DFT results

| Crystal | Space group | Case | Theory | Result | measured |
|---|---|---|---|---|---|
| Pb3HfTi2O9 | Pm | - | DFT-r2SCAN | calculated density 8.711 g/cc; average nearest-neighbor distance ⟨dNN⟩ 2.028 Å; lattice parameter along the a axis 5.771 Å; lattice parameter b 3.985 Å; unit-cell parameter c 8.954 Å; angle β between the conventional lattice vectors a and c 105.7 degrees | - |
| Nb-Co-Al compound Nb₂CoAl₄ | Cm | collinear AFM, moments changing sign from one (010) plane to the next | DFT-r2SCAN | calculated density 5.445 g/cc; average nearest-neighbor distance ⟨dNN⟩ 2.607 Å | - |
| InGaB₅Sb₇ | R3m | - | DFT-r2SCAN | calculated density 5.868 g/cc; average nearest-neighbor distance ⟨dNN⟩ 2.346 Å; lattice parameter along the a axis 3.732 Å; unit-cell parameter c 76.80 Å; mean distance between the boron site and the 4 closest atoms 2.283 Å | - |
| PbGeSeO₆ | P312 | - | DFT-r2SCAN | calculated density 6.530 g/cc; average nearest-neighbor distance ⟨dNN⟩ 1.904 Å; lattice parameter along the a axis 4.932 Å; unit-cell parameter c 5.491 Å; mean distance between the selenium site and the 6 closest atoms 1.813 Å | - |
| Cd₂Sn₅S₇ (cadmium tin sulfide) | R3m | - | DFT-r2SCAN | calculated density 3.921 g/cc; average nearest-neighbor distance ⟨dNN⟩ 2.601 Å; lattice parameter along the a axis 3.958 Å; unit-cell parameter c 97.65 Å; mean distance between the tin site and the 4 closest atoms 2.920 Å | - |
| ordered CdS₀.₂₅Se₀.₇₅ | Cmmm | - | DFT-r2SCAN | calculated density 6.654 g/cc; average nearest-neighbor distance ⟨dNN⟩ 2.802 Å; lattice parameter along the a axis 7.977 Å; lattice parameter b 11.27 Å; unit-cell parameter c 3.989 Å; mean distance between the cadmium site and the 6 closest atoms 2.820 Å | - |
| WMo4C3 | I4/mcm | - | DFT-r2SCAN | calculated density 10.75 g/cc; average nearest-neighbor distance ⟨dNN⟩ 2.273 Å; lattice parameter along the a axis 8.507 Å; unit-cell parameter c 5.155 Å; mean distance between the carbon site and the 10 closest atoms 2.478 Å | - |
| GeTe₃ | P4/mmm | - | DFT-r2SCAN | calculated density 6.319 g/cc; average nearest-neighbor distance ⟨dNN⟩ 3.100 Å; lattice parameter along the a axis 4.384 Å; unit-cell parameter c 6.227 Å; mean distance between the germanium site and the 6 closest atoms 3.104 Å | - |
| Cs₂LiYI₆ (cesium lithium yttrium iodide) | Fm3̄m | -1% [110] uniaxial strain | DFT-HSE06 | calculated density 4.307 g/cc; average nearest-neighbor distance ⟨dNN⟩ 3.236 Å; minimum first-shell distance around Y 3.007 Å; longest Y–X distance (X = first-shell neighbor) 3.012 Å; mean strain normal to the load axis 0.276 % | - |
| Ti-Rh compound Ti₇Rh₆ | R3̄m | - | DFT-r2SCAN | calculated density 7.905 g/cc; average nearest-neighbor distance ⟨dNN⟩ 2.542 Å; lattice parameter along the a axis 5.259 Å; unit-cell parameter c 25.07 Å; average distance from the Ti site to its first coordination shell 2.910 Å | - |
| ZrRuCoAl | F-43m | - | DFT-r2SCAN | calculated density 7.946 g/cc; average nearest-neighbor distance ⟨dNN⟩ 2.663 Å; lattice parameter along the a axis 6.150 Å; mean distance between the aluminum site and the 8 closest atoms 2.663 Å | - |
| Ti₂Si (titanium silicide) | Cmcm | - | DFT-r2SCAN | calculated density 4.470 g/cc; average nearest-neighbor distance ⟨dNN⟩ 2.673 Å; lattice parameter along the a axis 3.385 Å; lattice parameter b 13.27 Å; unit-cell parameter c 4.096 Å; mean distance between the silicon site and the 12 closest atoms 2.841 Å | - |
| TaNiSi₃ (tantalum nickel silicide) | Cmmm | - | DFT-r2SCAN | calculated density 7.621 g/cc; average nearest-neighbor distance ⟨dNN⟩ 2.264 Å; lattice parameter along the a axis 3.821 Å; lattice parameter b 20.19 Å; unit-cell parameter c 3.660 Å; mean distance between the tantalum site and the 14 closest atoms 2.919 Å | - |
| ZrNbSe₂Te₂ | P3m1 | - | r2SCAN+rVV10 | calculated density 6.297 g/cc; average nearest-neighbor distance ⟨dNN⟩ 2.716 Å; lattice parameter along the a axis 3.729 Å; unit-cell parameter c 13.08 Å; mean distance between the zirconium site and the 6 closest atoms 2.774 Å | - |
| CuAl₂PS₂ | I4̄m2 | - | DFT-HSE06 | calculated density 3.058 g/cc; average nearest-neighbor distance ⟨dNN⟩ 2.306 Å; lattice parameter along the a axis 3.777 Å; unit-cell parameter c 16.18 Å; mean distance between the sulfur site and the 4 closest atoms 2.310 Å | - |
| Cs2KMoBr6 | Fm-3m | - | DFT-HSE06 | calculated density 3.845 g/cc; average nearest-neighbor distance ⟨dNN⟩ 2.949 Å; lattice parameter along the a axis 11.50 Å; average distance from the Br site to its first coordination shell 2.598 Å | - |
| ScPt₅As (scandium platinum arsenide) | P4/mmm | - | DFT-r2SCAN | calculated density 16.03 g/cc; average nearest-neighbor distance ⟨dNN⟩ 2.615 Å; lattice parameter along the a axis 4.012 Å; unit-cell parameter c 7.048 Å; average distance from the Pt site to its first coordination shell 2.803 Å | - |
| Bi₃S₃Te₂ | I4/mmm | - | rev-vdW-DF2 | calculated density 7.522 g/cc; average nearest-neighbor distance ⟨dNN⟩ 2.768 Å; lattice parameter along the a axis 4.293 Å; unit-cell parameter c 46.87 Å; mean distance between the tellurium site and the 4 closest atoms 3.036 Å | - |
| Ge₃Cl₂Br₄ | P3̄m1 | - | r2SCAN+rVV10 | calculated density 4.035 g/cc; average nearest-neighbor distance ⟨dNN⟩ 2.753 Å; lattice parameter along the a axis 3.953 Å; unit-cell parameter c 18.50 Å; mean distance between the germanium site and the 6 closest atoms 2.767 Å | - |
| NaSbTe₂ | R3m | - | DFT-PBEsol | calculated density 5.285 g/cc; average nearest-neighbor distance ⟨dNN⟩ 3.107 Å; lattice parameter along the a axis 4.328 Å; unit-cell parameter c 23.24 Å; mean distance between the sodium site and the 6 closest atoms 3.270 Å | NaSbTe2 (cubic, Fm-3m): density = 5.24 g/cm³ (calculated from lattice parameters; quenched, metastable) |
| Cd2Hg3Se5 | R3m | - | DFT-r2SCAN | calculated density 6.904 g/cc; average nearest-neighbor distance ⟨dNN⟩ 2.669 Å; lattice parameter along the a axis 4.368 Å; unit-cell parameter c 53.34 Å; mean distance between the selenium site and the 4 closest atoms 2.672 Å | - |
| Pd5CuP | P4/mmm | - | DFT-r2SCAN | calculated density 10.19 g/cc; average nearest-neighbor distance ⟨dNN⟩ 2.502 Å; lattice parameter along the a axis 3.891 Å; unit-cell parameter c 6.748 Å; average distance from the Pd site to its first coordination shell 2.617 Å | - |
| Fe-Ir-In-Ga compound Fe₄Ir₈In₃Ga | Pm3̄m | - | DFT-PBEsol | calculated density 15.57 g/cc; average nearest-neighbor distance ⟨dNN⟩ 2.620 Å; lattice parameter along the a axis 6.145 Å; mean distance between the iridium site and the 14 closest atoms 2.838 Å | - |
| Sc₄AuHgC₂ (scandium gold mercury carbide) | P6̄m2 | - | DFT-r2SCAN | calculated density 7.164 g/cc; average nearest-neighbor distance ⟨dNN⟩ 2.473 Å; lattice parameter along the a axis 3.386 Å; unit-cell parameter c 14.04 Å; mean distance between the scandium site and the 3 closest atoms 2.304 Å | - |
| Pb₂Zn₂SSe₃ | R3m | - | DFT-HSE06 | calculated density 5.829 g/cc; average nearest-neighbor distance ⟨dNN⟩ 2.594 Å; lattice parameter along the a axis 4.045 Å; unit-cell parameter c 49.09 Å; mean distance between the zinc site and the 4 closest atoms 2.467 Å | - |
| ordered PbSe₀.₅Te₀.₅ | Fd3̄m | - | DFT-HSE06 | calculated density 8.096 g/cc; average nearest-neighbor distance ⟨dNN⟩ 3.137 Å; lattice parameter along the a axis 12.68 Å | - |
| SrSc2HfO6 | R-3 | - | DFT-HSE06 | calculated density 5.364 g/cc; average nearest-neighbor distance ⟨dNN⟩ 2.092 Å; lattice parameter along the a axis 5.674 Å; unit-cell parameter c 15.06 Å; mean distance between the scandium site and the 6 closest atoms 2.161 Å | - |
| Ti₃V₂C₃N₂ | I4/mmm | - | DFT-r2SCAN | calculated density 5.471 g/cc; average nearest-neighbor distance ⟨dNN⟩ 2.070 Å; lattice parameter along the a axis 2.978 Å; unit-cell parameter c 21.19 Å; mean distance between the titanium site and the 6 closest atoms 2.118 Å | - |
| MnPd3Ni4 | Immm | - | DFT-r2SCAN | calculated density 9.889 g/cc; average nearest-neighbor distance ⟨dNN⟩ 2.535 Å; lattice parameter along the a axis 3.645 Å; lattice parameter b 3.745 Å; unit-cell parameter c 14.98 Å; mean distance between the nickel site and the 12 closest atoms 2.595 Å | - |
| Sc3FeS6 | R-3 | - | DFT-r2SCAN | calculated density 3.070 g/cc; average nearest-neighbor distance ⟨dNN⟩ 2.469 Å; lattice parameter along the a axis 10.61 Å; unit-cell parameter c 12.76 Å; mean distance between the sulfur site and the 4 closest atoms 2.557 Å | - |
| Li2CdGeS3Se | Cm | - | DFT-HSE06 | calculated density 3.531 g/cc; average nearest-neighbor distance ⟨dNN⟩ 2.330 Å; lattice parameter along the a axis 7.965 Å; lattice parameter b 7.885 Å; unit-cell parameter c 6.843 Å; angle β between the conventional lattice vectors a and c 125.0 degrees | - |
| Au2GaAsSe4 | I-4 | - | DFT-HSE06 | calculated density 6.824 g/cc; average nearest-neighbor distance ⟨dNN⟩ 2.504 Å; lattice parameter along the a axis 5.968 Å; unit-cell parameter c 11.68 Å; mean distance between the gold site and the 4 closest atoms 2.613 Å | - |